Simulation summary

Compound & Space group & Functional & Result & lab value \\
\hline
U$_2$Ni$_2$In & P4/mbm & DFT-r2SCAN & density 11.94 g cm⁻³; energy above the convex hull of competing phases 100 meV/atom; E$_{coh}$ per atom 4.72 eV per atom; D(E$_F$) 1.13 per eV per atom & - \\
Zn$_4$GeO$_6$ & P3 & DFT-r2SCAN & density 4.97 g cm⁻³; energy above the convex hull of competing phases 51 meV/atom; E$_{coh}$ per atom 4.10 eV per atom & - \\
double perovskite barium magnesium tungstate & Fm-3m & DFT-r2SCAN & density 7.20 g cm⁻³; energy above the convex hull of competing phases -54 meV/atom; E$_{coh}$ per atom 6.09 eV per atom & - \\
Li$_3$GeAs$_3$Te$_7$ & P1 & DFT-r2SCAN & density 5.22 g cm⁻³; E$_{coh}$ per atom 2.72 eV per atom & - \\
In2Sb3O10 & P-421m & DFT-PBEsol & density 6.65 g cm⁻³; energy above the convex hull of competing phases 34 meV/atom; D(E$_F$) 0.09 per eV per atom & - \\
BiPdSbO$_6$ & P312 & vdW-DF-cx & density 7.44 g cm⁻³; energy above the convex hull of competing phases -1 meV/atom & - \\
Rb$_2$AgVSe$_4$ & Ibam & r2SCAN+rVV10 & density 4.60 g cm⁻³; energy above the convex hull of competing phases 38 meV/atom; E$_{coh}$ per atom 3.54 eV per atom & - \\
Y5Si3 & P63/mcm & DFT-r2SCAN & density 4.43 g cm⁻³; energy above the convex hull of competing phases -54 meV/atom; E$_{coh}$ per atom 5.11 eV per atom; D(E$_F$) 0.51 per eV per atom & density = 4.5 g/cm³ (D8_8) \\
WC-type HfS & P-6m2 & DFT-r2SCAN & density 10.22 g cm⁻³; energy above the convex hull of competing phases -152 meV/atom; D(E$_F$) 0.06 per eV per atom & - \\
AgGa$_2$AsS$_2$ & P6$_3$mc & DFT-r2SCAN & density 4.86 g cm⁻³; energy above the convex hull of competing phases 6 meV/atom; E$_{coh}$ per atom 3.46 eV per atom & - \\
Pt$_2$TiO$_6$ & P-31m & DFT-r2SCAN & density 9.35 g cm⁻³; energy above the convex hull of competing phases 93 meV/atom; E$_{coh}$ per atom 5.11 eV per atom & - \\
LaRu$_3$C & Pm-3m & r2SCAN+rVV10 & density 10.20 g cm⁻³; energy above the convex hull of competing phases 137 meV/atom; E$_{coh}$ per atom 6.45 eV per atom; D(E$_F$) 0.47 per eV per atom & - \\